Simulation summary

At the r2SCAN+rVV10 level, single-layer MoS2 with 1.4 adsorbed H atoms per nm² (1.40 nm^2 surface supercell) shows a q_H from Bader charge analysis, averaged over added H with 1 S in the first coordination shell of -0.01 e and a r(H-S), average bond length for added H atoms bonded to 1 S of 1.391 Å. At the HSE06 on r2SCAN geometries level, an O atom (bonded to 2 In, 1 Ga and 1 Zn; 2.52 Å from the defect) at interstitial H (charge -1; as H on metal; nearest metals Ga at 1.9 Å, Ga at 2.0 Å, In at 2.0 Å, Zn at 2.6 Å and In at 3.3 Å) in amorphous 2:3:1 indium-gallium-zinc oxide (remark: such values missed their lab check; a learned potential made the glass; usually not the lowest form at this charge) shows a ¹⁷O QCC (C_Q) of -1.60 MHz. According to harmonic transition-state theory on rev-vdW-DF2, the reaction HCl* → Cl* + H* on Rh(211) precovered with 5.6 Cl per nm² (1.07 nm² cell) (remark: this method missed its lab check on clean surfaces' barriers) has a log10 kf(200 °C) in s⁻¹ of 12.8, a log10 kf(300 °C) in s⁻¹ of 12.8, a log10 kf(400 °C) in s⁻¹ of 12.8 and a log10 kb (s⁻¹ per site, unit coverages) at 300 °C of 8.2. At the r2SCAN+rVV10 level, the reaction O-Ni(acac)* + H2O → O-Ni(OH)* + Hacac (co-reactant's ligand exchange; following O-H* + Ni(acac)2 → O-Ni(acac)* + Hacac; the grafted Ni is bonded to one O and one OH of the surface) on α-cristobalite SiO2(101) with 4.9 Q3 silanols (single Si-OH) per nm² (periodic surface cell, 1.63 nm²) (remark: not checked against measurements) shows an adsorption energy of the reactant before it reacts (negative values mean binding) of -0.91 eV, a reaction energy ΔE, separated reactants → separated products of 1.57 eV, a reaction energy from separated reactants to separated products, best site found of 1.09 eV, a ΔE_rxn from the separated reactants to the adsorbed products, prior to desorption of 0.52 eV and a ΔE_des of the gaseous product of 1.05 eV. At the r2SCAN level, Ga2O3 (R-3c) (corundum-type structure, in shear on (0001) along [-1100], other stresses relaxed) (remark: past the first instability in r2SCAN) shows a true (Cauchy) shear stress when sheared by 17.5% of 12.3 GPa, a true (Cauchy) shear stress when sheared by 21% of 13.3 GPa, a true (Cauchy) shear stress when sheared by 22.8% of 13.1 GPa and a true (Cauchy) shear stress when sheared by 24.5% of 12.7 GPa. According to PBEsol on r2SCAN geometries, Hf diffusing by the vacancy mechanism in tetragonal Ru2Al3 (I4/mmm) (Al sublattice, paired with V_Al, rich limits at the elemental references or the onset of spontaneous vacancy formation, other compounds not considered) (remark: the same calculation in r2SCAN missed its lab check; a lower, disordered structure isn't counted; an upper bound; diffusion in real samples may be far faster) has a Q with thermal equilibrium vacancies (Ru-rich limit) of 3.38 eV and a Q with thermal equilibrium vacancies (Al-rich limit) of 4.50 eV. At the PBEsol with a finer k-mesh on r2SCAN+rVV10 geometries level, a wurtzite-phase ZnO (0001) layer between two grounded Ti (0001) contacts (N = 8 cation planes, hexagonal close-packed Ti strained to the film, monodomain) (remark: the same calculation in HSE06 missed its lab check; an electrode reconstructed; an interface reacted; carriers spilled into the film in r2SCAN+rVV10, so barriers and fields reflect a pinned band edge, not the interface) shows an EC − EF at the interface that the polarisation points away from of -0.85 eV, a φBn at the interface where P points from the film into the electrode of -0.43 eV, a depth of the valence-band maximum below the electrode Fermi level (P away from the interface) of 1.56 eV and an EF − EV at the interface that the polarisation points towards of 1.13 eV. According to RPBE//rev-vdW-DF2, the reaction 5 MoOCl4(g) + 13/2 Si2H6(g) → Mo5Si3(s) + 5 SiCl4(g) + 5 SiO(g) + 39/2 H2(g) (remark: this method missed its lab check, putting depositions too far uphill) has a reaction energy (electronic) of -7.42 eV, a reaction free energy at 200 °C with each gas at 1 bar of -17.56 eV, a reaction free energy at 300 °C with each gas at 1 bar of -19.47 eV and a reaction free energy at 400 °C with each gas at 1 bar of -21.40 eV. At the optB88-vdW//rev-vdW-DF2 level, the reaction Al(iPr-amd)I2* → Al(iPr-amd)I* + I* on Al/Cu-terminated θ-CuAl2(101) (iPr-amd: N,N'-diisopropylacetamidinate) (remark: this method puts whole depositions too far uphill) shows a reaction energy for separately adsorbed reactants and products of -0.40 eV. At the HISS level, Co replacing Hf in zircon-type hafnium(IV) silicate (M_tot = 6 μ_B at q = +1, M_tot = 5 μ_B at q = 0) (remark: the same atoms are lower as another defect; the spin is unsure) shows a mass-weighted displacement ΔQ between charge states +1 and 0 of 3.20 amu^½ Å and a maximum atomic displacement between charge states +1 and 0 of 0.23 Å. At the rev-vdW-DF2 level, SiH2I adsorbed on Si-terminated C54-TiSi2(111) precovered with 3.9 (Cp) per nm² (cell cross-section 1.82 nm^2) (remark: the layer has a lower arrangement that the search missed) shows a nearest-neighbor distance from adsorbate Si to surface Si of 2.28 Å, a closest Si(ads)–Ti(surf) contact of 2.85 Å, a closest H(ads)–Ti(surf) contact of 1.96 Å, a longest Si-H bond length in the adsorbate of 1.60 Å and a r(Si–I) within the adsorbate of 2.51 Å. According to optB86b-vdW, a bilayer of H-WSTe (S-W-Te from the bottom) on H-WSTe (Te-W-S from the bottom) in AbA BcB stacking (sites lettered from the bottom, anions in capitals) (remark: not checked against measurements) has an electrostatic potential jump from the vacuum below to the vacuum above of -82.4 mV, an interlayer shear mode (SM) frequency for rigid layers of 15.4 cm⁻¹, an interlayer breathing mode frequency in the rigid-layer approximation of 26.5 cm⁻¹, an energy spacing between the highest and second-highest valence bands at K of 83 meV and a ⟨φ⟩_top − ⟨φ⟩_bottom (layer averages of the electrostatic potential at the atoms) of -81.9 mV. According to r2SCAN ΔSCF, F replacing O complexed with Si replacing Y in C-type yttrium(III) oxide (charge 0, on the Y site with 6 O at 2.25 to 2.33 Å, atom: Si with 3 O at 1.70 to 1.71 Å and 3 Y at 2.90 to 3.01 Å, part of the defect) (remark: such values missed their lab check; the frozen core may make Si's shifts 10 to 20% too large) has a ΔEB(Si 2p) relative to Si_Y (q = +1) of -1.72 eV, an initial-state Si 2p binding-energy shift with respect to the Si_Y defect with charge +1 of -1.22 eV and a Si 2p XPS shift due to final-state effects (referenced to silicon substituting for yttrium in the +1 charge state) of -0.50 eV. According to r2SCAN on HSE06 geometries, Li on C's site in C (Fd-3m) (charge +1, spin 1, about C3v symmetry, nucleus: C with 4 C at 1.52 to 1.56 Å and 1 Li at 2.06 Å, 1.52 Å from the atom with the most spin, mean of 3 alike) (remark: may be spin-contaminated; in a test radical the isotropic part was over 25% off the all-electron value) has an isotropic HFCC for ¹³C of -6.28 MHz and an anisotropic ¹³C HFC A_aniso (A∥ = A_iso + 2A_aniso) of 1.37 MHz. At the PBEsol level, a 4-atom Zn cluster on θ-TaN(0001), with a full layer of NH in the places of the next N (lowest form found, unreacted with the surface) (remark: the same calculation in r2SCAN+rVV10 missed its lab check; includes a change of depth between the clusters; a larger cell may hold a lower, longer shape; an idealized termination) shows a single-atom removal energy, referenced to an isolated adatom on the surface of 0.92 eV and a splitting energy into 2-atom + 2-atom adsorbed clusters of 1.25 eV. At the r2SCAN molecular dynamics level, a recoil event initiated on the gallium sublattice of ordered In0.5Ga0.5As (CuAu-ordered zinc blende, PKA bonded to 4 As, 144-atom supercell, 0 K, recoil along [0.33 -1 -0.5], 25° from the nearest bond direction, impact parameter 1.0 Å to the As atom 2.3 Å ahead) shows a max. PKA displacement (E_PKA = 6.91 eV) of 1.54 Å, a max. PKA displacement (E_PKA = 8.29 eV) of 2.00 Å, a max. PKA displacement (E_PKA = 9.95 eV) of 2.46 Å, a max. PKA displacement (E_PKA = 10.9 eV) of 2.65 Å, a max. PKA displacement (E_PKA = 11.9 eV) of 2.80 Å and a max. PKA displacement (E_PKA = 14.3 eV) of 3.04 Å. At the optB88-vdW//rev-vdW-DF2 level, Al(CH3)2Cl on Al-terminated RuAl(100) with 16.7 O atoms per nm² preadsorbed (cell cross-section 1.07 nm^2) (remark: the same calculation in rev-vdW-DF2 missed its lab check on clean surfaces; the surface itself rearranges; the layer rearranges into a lower form than its reference; it may split as it lands; the layer has a lower arrangement that the search missed) shows a binding energy to the surface (negative if bound) of -2.81 eV. At the HSE06 on r2SCAN geometries level, an O atom (neighbours Ga at 1.83 Å (which has 3 O), Zn at 1.99 Å (4 O), In at 2.18 Å (6 O); 3.35 Å from the defect) at an O vacancy with one H 3.2 Å away (charge 0; as H on metal; the missing O was bonded to 2 Ga and 1 Zn; the metals nearest to the vacant site are Ga at 1.8 Å, In at 1.9 Å, Zn at 1.9 Å, Ga at 3.2 Å and Ga at 3.3 Å) in amorphous 2:1:1 indium-gallium-zinc oxide (remark: not checked against measurements; a learned potential made the glass; this form is never the stable one in HSE06) shows a one-third of the trace of the ¹⁷O hyperfine tensor of -38.9 MHz, a ¹⁷O HFC tensor principal value of least magnitude of -26.4 MHz, a ¹⁷O hyperfine tensor eigenvalue of second-largest magnitude of -26.8 MHz and a principal value of A(¹⁷O) with the largest magnitude of -63.6 MHz. According to B3LYP-D4/C-PCM, the first transition state for cleavage of the Hf–O bond in the HfO2 cluster model Hf(OH)3-OHf(OH)3 by HF2⁻ in aqueous solution (6 further explicit waters, etchant at 1 mol/L, a path on which the metal first binds the new group; at this point: Hf-F forms) has an interatomic distance r(Hf-O) for the bond to the departing group of 2.132 Å, an imaginary frequency magnitude of 114 cm⁻¹, a forming Hf–F bond distance of 2.846 Å and an entering group–reaction centre–leaving group angle of 77 deg. At the PBEsol on HSE06 geometries level, Hg replacing Mg in MgO (magnesium monoxide) (charge +1, spin 1/2, about D4h symmetry, nucleus: Mg with 6 O at 2.05 to 2.10 Å, 4.26 Å from the atom with the most spin, mean of 4 alike) (remark: the isotropic part lacks core polarization) shows a ²⁵Mg isotropic hyperfine coupling constant of -1.00 MHz and a b(²⁵Mg) = (A∥ − a)/2 of -0.41 MHz. At the r2SCAN level, Ge replacing In complexed with N replacing O in bixbyite indium sesquioxide (Ia-3) (ground-state configuration in each charge state) (remark: not checked against measurements) shows a relaxation volume of the defect with charge 0 of -8.7 Å3, a (dE_f/dε_∥)_min over orientations, (001) biaxial strain, tension positive, q = 0 of 90 meV/%, a largest (most positive or least negative) strain derivative of the formation energy among defect orientations, (001) biaxial tension, q = 0 of 96 meV/%, a strain derivative of the defect formation energy for uniaxial stress along [110] (tensile strain positive), charge state 0, minimum over defect orientations of 15 meV/% and a strain sensitivity of the defect formation energy under [110] uniaxial tensile stress, signed maximum over orientations (q = 0) of 46 meV/%. At the transition-state theory on r2SCAN+rVV10 level, the reaction SiH2Cl* → SiHCl* + H* (decomposition of an adsorbed fragment; the group's H moves to a surface Si atom that is three or more bonds from its site, and its Si atom bonds to a surface Si atom that is two bonds from its site) at the two atoms of one dimer (Si-SiH2Cl and Ge-Cl) on clean Si(001)-(2×1) apart from the reaction site (periodic surface cell, 2.36 nm²) (remark: this method missed its lab check on barriers; a bare dimer is flat rather than buckled in some state; a spin crossing wasn't calculated; its electronic state is in doubt; may be too high, as neighbouring dimers tilt alike at a saddle; the reference surface relaxed to a lower form) shows a log10(k/s⁻¹) at 400 °C of 6.3. At the rev-vdW-DF2 level, an ordered monolayer of the phosphonic acid C11H23O3P (R-PO(OH)2 → RPO3H* + ½ H2, R = undec-10-enyl) on clean Au(111) single-crystal surface (Γ = 3.92 molecules nm⁻², 2/cell) (remark: not checked against measurements; without the herringbone reconstruction) shows a SAM formation energy per molecule vs the unfunctionalized surface and gas-phase precursor (negative if exothermic) of -1.18 eV, an energy change per unit area on reaction of the gas with the uncoated surface (negative if energy is released) of -4.6 eV/nm² and a work function of the bare surface of 5.49 eV. At the DD-PBE0 on HSE06 geometries level, Cr on Al's site in wurtzite AlN (P63mc) (charge +1, spin 1, about C3v symmetry, nucleus: Al with 4 N at 1.87 to 1.94 Å, 3.07 Å from the atom with the most spin, mean of 3 alike) shows an e²qQ/h of ²⁷Al of 6.37 MHz and a N↑ − N↓ in the atom's Voronoi cell of 0.005 electrons. According to TASK, substitutional C on the Si site near the SiO2/4H-SiC(1-100) interface (layer: amorphous SiO2, distance from interface 1: 1.3 Å, bonded atoms: 4 O) (remark: one site in one model; shallow levels aren't counted) has a thermodynamically stable charge state over the entire 4H-SiC band gap of 0.00 e. According to HSE06 + one-dimensional multiphonon theory, an O monovacancy in tetragonal ZrSiO4 (zirconium(IV) silicate) (I41/amd) (M_tot = 1 μ_B at q = +1, M_tot = 0 μ_B at q = 0) (remark: one charge is never the lowest (negative U); other routes probably dominate; such values missed their lab check badly, and real capture can be far faster) has a direct MPE electron capture cross section at 300 K (initial charge +1) of 3.5e-21 cm², a direct MPE electron capture cross section at 150 K (initial charge +1) of 6e-22 cm², a direct MPE electron capture cross section at 450 K (initial charge +1) of 3.1e-20 cm², an electron capture coefficient Cn at 300 K by direct multiphonon capture, initial charge state +1 of 2e-14 cm³/s, a local Arrhenius activation energy of the electron-capture cross-section σn at about 300 K, trap charge +1 before capture of 0.11 eV and a hole trapping cross-section at 300 K, direct multiphonon mechanism, trap charge 0 before capture of 5.9e-24 cm². According to RPBE on r2SCAN+rVV10 geometries, a ferroelectric o-phase (Pca21) Hf0.5Zr0.5O2 (001) layer between two grounded W (110) contacts (8 cation planes thick, ordered alloy, bcc W strained to fit the film, abrupt single-domain model, polarization counted from cubic fluorite, with Zr in place of all the outermost cations at its top interface, polarized away from the top interface) (remark: not checked against measurements) has a change in conduction band offset at the top electrode relative to the stoichiometric interface of 0.05 eV. According to PBEsol ΔSCF on r2SCAN+rVV10 geometries, an N atom (in C9H17N2Zr; bonded to 2 C and Zr; one of 2 alike) of the adsorbed product of the step O-H* + ZrCp(NMe2)3 → O-Zr(C5H5)(NMe2)2* + HNMe2 on hydroxyl-covered α-Al2O3(0001) bearing 5.1 bridging and 5.1 terminal OH per nm² (surface coverage 0.73 nm⁻²) (remark: not checked against measurements; the product may have lower forms) has a nitrogen 1s core-level binding-energy shift relative to gas-phase CpZr(NMe2)3 N bonded to 2 C and Zr, averaged over 3 atoms of 1.02 eV. At the PBEsol level, W at the Rh(111)/β-Si3N4(0001) coincidence interface (Γ = 1/1.56 atoms/nm², 25:3 interface supercell, twisted by 30°, Si3N4 lattice strained 2% and 2%) (remark: the same calculation in r2SCAN missed its lab check; an idealized interface, with no sites tried inside the Si3N4; the fracture surfaces are metastable; includes a transfer of charge that parted faces wouldn't have) shows a Rice-Wang ΔW_sep per solute, solute retained on the cleaved Si3N4 surface (< 0 embrittling) of 3.16 eV. At the r2SCAN level, C replacing As complexed with O replacing As in AlAs (aluminium arsenide) (charge 0, Cs symmetry, local vibrational mode: the highest of 12 found about its light atoms, mainly a stretch of Al-C) (remark: further local modes may be missing) shows a KE(defect C)/KE(mode) of 0.80, a fractional contribution to the kinetic energy of the mode from one aluminum atom located 1.95 Å from the defect carbon of 0.17 and a tilt of the defect C atom's oscillation direction away from ⟨111⟩ of 27 deg. At the RPBE ΔSCF on r2SCAN+rVV10 geometries level, a Cl atom (bonded to Ti, and to Co of the surface; one of 2 alike) of intact adsorbed TiCl4 on uncovered (0001) face of cobalt (surface coverage 1.19 nm⁻²) (remark: not checked against measurements) shows a Cl 2p3/2 BE shift (after adding the work function of the surface without adsorbates, reference: Cl attached to Ti in TiCl4 vapor) of -2.72 eV. According to PBEsol + Landauer transport, Mn at the Σ5(001) twist GB in fcc Cu (substitutional at Cu site, 3.13 solute atoms/nm²) (remark: the same calculation in r2SCAN missed its lab check on pure metals' clean boundaries; what a magnetic solute adds depends strongly on the functional; may not be converged) has a specific resistance for spin-up electrons of 0.331 fΩ m² and an AR_↓ of 0.798 fΩ m².